[r2SCAN+rVV10] C20H14I2N4O2 in P-1: electron effective mass = 2.80 m0
[DFT (r2SCAN)] half-Heusler FeZrTe: electron effective mass = 1.40 m0
[r2SCAN+rVV10] potassium actinium neptunium sulfide K4Ac3NpS8 in R-3m: electron effective mass = 0.61 m0
[r2SCAN+rVV10] cesium potassium thallium bromide CsK2TlBr4 in P2/m: electron effective mass = 0.67 m0
[DFT (r2SCAN)] strontium oxide SrO3 in Aea2: electron effective mass = 1.30 m0
[r2SCAN+rVV10] cesium terbium beryllium selenide CsTbBeSe3 in Cmcm: electron effective mass = 0.58 m0
[r2SCAN+U+rVV10] Li2CaMnCl8 in P-1: electron effective mass = 1.90 m0
[r2SCAN+rVV10] K2BaPaTe4 in P2/m: electron effective mass = 14.00 m0
[r2SCAN+rVV10] Tl3Sc2UTe6 in C2/m: electron effective mass = 1.00 m0
[r2SCAN+rVV10] ordered Cs0.5Rb0.5CuS in P21/m: electron effective mass = 0.38 m0
[r2SCAN+rVV10] potassium sodium phosphide KNa2P in Pmmn: electron effective mass = 0.17 m0
[r2SCAN+rVV10] Bi2Se2S in R-3m: electron effective mass = 0.18 m0